* Ti2MoC2Si [P-6m2], neutral Ti-on-Si antisite (next to 6 Mo), 48-atom cell: DFT (PBEsol) density of states within about 0.4 eV of the Fermi level 0.393 states/eV per atom
* ScV4Al8 [I4/mmm], Zn substituting for Al (10-fold site), 1 of 16 replaced: DFT (r2SCAN) density of states within about 0.4 eV of the Fermi level 0.644 states/eV per atom
* Pt2In3 [P-3m1], Pb substituting for In (6-fold site), 1 of 18 replaced: r²SCAN+SOC density of states within about 0.4 eV of the Fermi level 0.253 states/eV per atom
* NbW3Se6Te2 [Pm], Ta substituting for W (site 1 of 3), 1 of 6 replaced: rVV10 density of states within about 0.4 eV of the Fermi level 0.488 states/eV per atom
* dizirconium silicide (Zr2Si) [I4/mcm], Ni substituting for Zr, 1 of 16 replaced: hybrid DFT (HSE06) density of states within about 0.4 eV of the Fermi level 0.484 states/eV per atom
* VNi2Si3 [P-4m2], Bi substituting for Si (site 1 of 3), 16.7% Bi substitution: MS-PBEl density of states within about 0.4 eV of the Fermi level 0.491 states/eV per atom, spin polarisation near the Fermi level 30.17 %, net spin moment of the cell 2.772 μB, largest spin moment on one atom 1.334 μB
* CrNi6Sb [P4/mmm], neutral Ni monovacancy (next to 4 Cr and 8 Ni), simulation box of 32 atoms: r²SCAN+rVV10 density of states within about 0.4 eV of the Fermi level 0.953 states/eV per atom, spin polarisation near the Fermi level 34.74 %, net spin moment of the cell 11.02 μB, largest spin moment on one atom 2.667 μB
* La2MnAu3Ge4 [P-4m2]: vdW-DF-C09 density of states within about 0.4 eV of the Fermi level 0.460 states/eV per atom, spin polarisation near the Fermi level -18.52 %, largest spin moment on one atom 3.812 μB
* MnAl [P4/mmm], Au substituting for Al, 1 in 16: SOGGA density of states within about 0.4 eV of the Fermi level 0.608 states/eV per atom, spin polarisation near the Fermi level -37.61 %, net spin moment of the cell 37.32 μB, largest spin moment on one atom 2.363 μB
* Sc4AsSe4 [I4/m]: DFT (PBEsol) density of states within about 0.4 eV of the Fermi level 0.300 states/eV per atom, shear modulus (Hill average) 46.12 GPa, Young's modulus (Hill average) 112.9 GPa, elastic constant C11 146.2 GPa, elastic constant C12 24.14 GPa, elastic constant C13 25.05 GPa
* ScPd5S [P4/mmm], neutral Sc-on-Pd antisite (12-fold site), simulation box of 28 atoms: LDA (VWN) density of states within about 0.4 eV of the Fermi level 0.459 states/eV per atom
* La3RhPt2In3 [P31m], neutral interstitial In, simulation box of 27 atoms: vdW-DF2 (remark: doubtful: a label or description may not fit the structure that was computed) density of states within about 0.4 eV of the Fermi level 0.621 states/eV per atom
* AlB2-type niobium diboride, Fe substituting for Nb, 1 of 8 replaced: DFT (PBEsol) (remark: doubtful: this method may have relaxed the cell to another structure than the given one) density of states within about 0.4 eV of the Fermi level 0.338 states/eV per atom, spin polarisation near the Fermi level -2.70 %, net spin moment of the cell 1.673 μB, largest spin moment on one atom 1.613 μB
* YCoAl5 [P4/mmm]: hybrid DFT (HSE06) density of states within about 0.4 eV of the Fermi level 0.235 states/eV per atom, shear modulus (Hill average) 79.30 GPa, Young's modulus (Hill average) 188.2 GPa, elastic constant C11 217.5 GPa, elastic constant C12 40.80 GPa, elastic constant C13 40.18 GPa
* RuFeP2 [Pmc21]: DFT (r2SCAN) density of states within about 0.4 eV of the Fermi level 0.343 states/eV per atom, spin polarisation near the Fermi level -23.02 %, largest spin moment on one atom 0.422 μB
* Y6P2As3Sb [C2/m]: DFT (r2SCAN) density of states within about 0.4 eV of the Fermi level 0.096 states/eV per atom, shear modulus (Hill average) 54.63 GPa, Young's modulus (Hill average) 133.4 GPa, Poisson's ratio (Hill average) 0.221, longitudinal speed of sound in a polycrystal 5.405 km/s, transverse speed of sound in a polycrystal 3.234 km/s